{"formula": "α-stannous oxide", "sg": "P4/nmm", "case": "H in an interstitial position paired with a F dopant on an O site, in the q = +2 charge state", "xc": "DFT-r2SCAN", "remark": "such values missed their lab check, which had only other elements", "initial-state Sn 3d core-level binding energy shift relative to the pristine crystal for an atom 3.8 Å from the defect center [eV]": 0.40, "initial-state Sn 3d core-level binding energy shift relative to the pristine crystal for an atom 4.1 Å from the defect center [eV]": 0.56}